Calculated properties

| compound | case | theory | remark | quadrupole coupling eQVzz/h of ⁴⁷Ti [MHz] |
|---|---|---|---|---|
| rutile (TiO2) | substitutional Pt on the Ti site, charge +1, spin 1/2, about C1 symmetry, nucleus: Ti with 6 O at 1.82 to 2.12 Å, 2.12 Å from the atom with the most spin | PBEsol on HSE06 geometries | not checked against measurements | -21.8 |